Tm₄B₆O₁₅ (C2/c, no. 15) | DD-r2SCANH (remark: 4f levels left out) | computed band gap 9.03 eV
ilmenite-type zinc metasilicate | DD-RSH-CAM with spin-orbit coupling | computed band gap 7.64 eV
BaZnOSe (Cmcm, no. 63) | HSE06 | computed band gap 2.96 eV
IrPt₂Au (P4/mmm, no. 123) | r2SCAN | computed band gap 0.00 eV
Ca₂BiO₄ (Pbam, no. 55) | r2SCAN+rVV10 | computed band gap 0.00 eV
CuMn₃Br₈ (C2/m, no. 12) | HSE06 | computed band gap 0.78 eV
BiSc₄Te₃ (Cmmm, no. 65) | r2SCAN+rVV10 | computed band gap 0.00 eV
TiGa₂ (I4₁/amd, no. 141) | r2SCAN | computed band gap 0.00 eV
SrPdIn4 (Cmcm) | r2SCAN | computed band gap 0.00 eV
Rb₆AlSb₃ (P2₁/m, no. 11) | HSE06 | computed band gap 0.86 eV
Sc5S7 (C2/m) | PBEsol | computed band gap 0.00 eV
Lu₆WO₁₂ (R-3, no. 148) | HSE06 | computed band gap 4.34 eV
magnesium zirconate (R-3, no. 148) | DD-r2SCANH with spin-orbit coupling | computed band gap 7.44 eV
NiSi₃P₄ (I-42m, no. 121) | DD-r2SCANH | computed band gap 0.73 eV
Li₁₁TiAs₅ (Cm, no. 8) | r2SCAN | computed band gap 0.69 eV
ZrMoN₂ (P6₃/mmc, no. 194) | r2SCAN+rVV10 | computed band gap 0.00 eV
Gd₂OSe₂ (Pnma, no. 62) | HSE06 | computed band gap 2.50 eV
Ba3Ge2P4 (P21/c) | r2SCAN+rVV10 | computed band gap 1.06 eV
Ta₃Al (Cmcm, no. 63) | r2SCAN | computed band gap 0.00 eV [expt.: Ta3Al (phase not stated): band gap = 0 eV (metallic, no gap)]
Sc4In2O9 (P-3c1) | HSE06 | computed band gap 5.36 eV
AgInSnSe₄ (I-4, no. 82) | HSE06 | computed band gap 1.56 eV [expt.: AgInSnSe4 (tetragonal): band gap = 0.94 eV]
CaGa₂I₆ (R3, no. 146) | HSE06 | computed band gap 3.32 eV
double perovskite Ca₂AlTaO₆ | r2SCANh | computed band gap 5.67 eV
ordered CdTe₀.₇₅S₀.₂₅ (Pmm2, no. 25) | HSE06 | computed band gap 1.35 eV